Simulation summary

Cs5Sr2As3 (space group I4/mmm), +0.75% biaxial strain parallel to (100); WC; E(ε) − E(0): 0.383 meV/atom; mean in-plane normal stress in the tension-positive convention: 0.200 GPa
ordered Mg0.75Zn0.25O (space group R-3m), ε_[11-20] = -0.5%, uniaxial; PBE; E(ε) − E(0): 0.199 meV/atom; uniaxial stress (+ tensile, − compressive): -1.288 GPa
Sc4InB2N7 (space group Cm), +0.5% biaxial strain parallel to (001); PBE; largest B–ligand distance in the first coordination shell: 1.420 Å; lattice strain perpendicular to the (001) planes: -0.439 %
cubic Cs3AlF6 (space group Fm-3m), -1% uniaxial strain along [110]; PBEsol; static εr: 12.1